crystal	case	method	remark	result
bare RuAl(110)	ordered monolayer of the thiol C12H10S (R-SH → RS* + ½ H2, R = biphenyl-4-yl), 3.99 molecules per nm², 2 per cell	rev-vdW-DF2	not checked against measurements; r2SCAN+rVV10's magnetism here may be an artefact	reaction energy per molecule relative to the uncoated surface and gas-phase molecules (negative = favorable) -2.73 eV; monolayer formation energy per unit area from the uncoated surface and the gas (negative if favourable) -10.9 eV/nm²; WF of the uncoated surface 4.94 eV
bare Al(111)	ordered monolayer of the phosphonic acid C11H25O4P (R-PO(OH)2 → RPO3H* + ½ H2, R = 11-hydroxyundecyl), 4.84 molecules per nm², 1 per cell	BEEF-vdW on rev-vdW-DF2 geometries	not checked against measurements; a thicker slab binds a little more weakly	reaction energy per molecule relative to the uncoated surface and gas-phase molecules (negative = favorable) -2.75 eV